First-principles data

Crystal & Symmetry & System & Functional & Remark & Isotropic hfcc a(³¹P) [MHz] & Axial hyperfine parameter b of phosphorus-31 (with A∥ = a + 2b) [MHz] \\
\hline
zinc-blende GaP & F-43m & Mg on Ga's site next to a vacancy of P, charge -1, spin 1/2, about Cs symmetry, nucleus: P with 4 Ga at 2.35 to 2.38 Å, 2.38 Å from the atom with the most spin, mean of 2 alike & r2SCAN on HSE06 geometries & the isotropic part lacks core polarization & 144 & 19.0 \\